DFT results

[GGA-PBEsol] Si4As3NO2 in P1, triclinic: median ħω of optical transitions = 4.411 eV
[r²SCAN] PdNi2Ge2(010) surface in Pm, monoclinic, d_slab = 5.5 Å: mean nearest-neighbour (NN) spacing = 2.372 Å, slab thickness d between the centres of the outermost atoms = 4.286 Å, min. internuclear distance = 2.321 Å
[HSE] Pb5SnS5Se in Pm, monoclinic, neutral S-site vacancy (VS) (site 3 of 5), 24-atom supercell, referenced to the pure elements (remark: doubtful: it includes the strain energy of another functional's geometry): defect formation enthalpy ΔHf = 2.1 eV
[vdW-DF-cx] CdGa5Al5O16 in Cm, monoclinic, neutral O-site vacancy (VO) (site 4 of 12), 27-atom supercell, referenced to the pure elements (remark: doubtful: it includes the strain energy of another functional's geometry): defect formation enthalpy ΔHf = 5.6 eV
[HISS] BaY3Ru(10-10) surface in P63/mmc, hexagonal, d_slab = 20.2 Å: calculated bandgap energy = 0.0 eV
[HSE] CaPtPdAl2 in P4/nmm, neutral Pt-on-Al antisite (4-fold site), 30-atom cell: electronic density of states near the Fermi level (within about 0.4 eV) = 0.364 states/eV per atom
[r²SCAN] Ge3C5 in Cm, monoclinic: cell volume per atom = 10 Å^3/atom
[HSE] Y3Bi2S in P-3m1, trigonal: calculated bandgap energy = 0.0 eV